## bond-breaking step CHCHC* → CHC* + CH* on η2-CuAl(001) (b < c < a) terminated in Al/Cu
harmonic transition-state theory on r2SCAN+rVV10//rev-vdW-DF2 results
remark: the same calculation in rev-vdW-DF2 missed its lab check on barriers; the surface itself rearranges; a much lower path may exist
log10 of the forward rate constant in s⁻¹ (200 °C): -3.5
log10 of the forward rate constant in s⁻¹ (300 °C): -0.7
log10 of the forward rate constant in s⁻¹ (400 °C): 1.4
log10 of the backward rate constant in s⁻¹ (300 °C, per site at unit coverages): 1.3